Simulation summary

Within PBE+D3, a (11-20) slab of CuZn intermetallic (R-3m) (6.6 Å film) (remark: doubtful: it includes the strain energy of another functional's geometry) is found to have a surface energy σ of 1.9 J m⁻².
D022-Ga3Ti (100) (7.5 Å film) was studied in DFT (PBE) (remark: doubtful: it includes the strain energy of another functional's geometry), where its surface energy σ equals 1.4 J m⁻².
Within PET-OMAD-S+D3(BJ) (machine-learned potential), the (100) surface of Ga5As3Sb2 (C2) (14.1 Å film) is found to have a surface energy σ of 1.1 J m⁻².
Within DFT (PBE), the (100) surface of HfGeO4 (Cmmm) (9.8 Å film) is found to have a surface energy σ of 0.9 J m⁻².
fcc Cu (111) (12.4 Å film) was studied in EAM (force field), where its surface energy σ equals 1.2 J m⁻². Experimentally, Cu (Fm-3m) has a mean surface energy of 1.75 J/m² (in ultra high vacuum or helium).
TiGeO4 (100) (Cmmm) (6.4 Å film) was studied in RPBE (remark: doubtful: it includes the strain energy of another functional's geometry), where its surface energy σ equals 0.1 J m⁻².
Within r2SCAN meta-GGA, a (110) slab of yttrium scandium nitride (YScN2) (P4/mmm) (11.7 Å film) (remark: doubtful: it includes the strain energy of another functional's geometry) is found to have a surface energy σ of 1.0 J m⁻².
Within r2SCAN+rVV10, the (110) surface of B2 RuTi (Pm-3m) (10.9 Å film) (remark: doubtful: it includes the strain energy of another functional's geometry) is found to have a surface energy σ of 3.1 J m⁻².
The (11-20) surface of ScVNO (R3m) (9.0 Å film) was studied in DFT (PBEsol) (remark: doubtful), where its surface energy σ equals 2.1 J m⁻².
Within DFT (PBE), a (100) slab of Al3In intermetallic (I4/mmm) (8.4 Å film) is found to have a surface energy σ of 0.6 J m⁻².
Sn2CGe (11-20) (R3m) (7.8 Å film) was studied in PET-OMat-S (machine-learned potential), where its surface energy σ equals 0.5 J m⁻².
Within RPBE, cubic AlN (110) (F-43m) (9.3 Å film) (remark: doubtful: it includes the strain energy of another functional's geometry) is found to have a surface energy σ of 2.1 J m⁻².
Within PBE+D3(BJ), Al3P2As (11-20) (P3m1) (9.8 Å film) (remark: doubtful: it includes the strain energy of another functional's geometry) is found to have a surface energy σ of 1.1 J m⁻².
Within DFT (PBEsol), the (010) surface of TiO2-II (Pbcn) (8.4 Å film) (remark: doubtful: it includes the strain energy of another functional's geometry) is found to have a surface energy σ of 1.0 J m⁻². Experimentally, TiO2 (rutile, P42/mnm) has a mean surface energy of 2.2 J/m² (surface enthalpy).
The (010) surface of HfMoAs4 (Cm) (6.7 Å film) was studied in MACE-MPA-0 (machine-learned potential), where its surface energy σ equals 1.3 J m⁻².
Within PET-MAD-S 1.6+D3(BJ) (machine-learned potential), rock-salt NaF (001) (11.6 Å film) is found to have a surface energy σ of 0.5 J m⁻².
Within MACE-MPA-0 (machine-learned potential), the (11-20) surface of Si2CGe (P3m1) (3.4 Å film) is found to have a surface energy σ of 0.6 J m⁻².
Within PET-OMAD-S (machine-learned potential), a (11-20) slab of scandium aluminum nitride (ScAlN2) (P3m1) (8.3 Å film) is found to have a surface energy σ of 1.5 J m⁻².
FeSi-type BeAu (001) (7.0 Å film) was studied in RPBE (remark: doubtful: it includes the strain energy of another functional's geometry), where its surface energy σ equals 1.2 J m⁻².
Al2B3As5 (11-20) (R3m) (7.2 Å film) was studied in DFT (PBEsol), where its surface energy σ equals 0.7 J m⁻².
The (110) surface of VPtSi (F-43m) (10.3 Å film) was studied in DFT (PBE) (remark: doubtful), where its surface energy σ equals 1.7 J m⁻².
Within DFT-LDA, a (100) slab of Cu3Al intermetallic (Pmmn) (4.2 Å film) (remark: doubtful: it includes the strain energy of another functional's geometry) is found to have a surface energy σ of 1.6 J m⁻².
Within DFT (PBE), Ta2AsP (100) (Imm2) (5.0 Å film) (remark: doubtful: it includes the strain energy of another functional's geometry) is found to have a surface energy σ of 2.4 J m⁻².
A (001) slab of AuCu2Sn intermetallic (Cmcm) (8.8 Å film) was studied in DFT (PBE) (remark: doubtful: it includes the strain energy of another functional's geometry), where its surface energy σ equals 0.6 J m⁻².